DFT results

As substituting for Si at the Σ3 (111)[1-10] symmetric tilt grain boundary in diamond-cubic Si (most stable site, charge +1, one solute atom per 1.16 nm²) was studied in DFT-r2SCAN (remark: no finite-size charge correction), where its shortest As-Si distance from the solute equals 2.43 Å, its Bader charge of the As solute equals -1.18 e and its Voronoi volume of the As solute equals 21.9 Å³.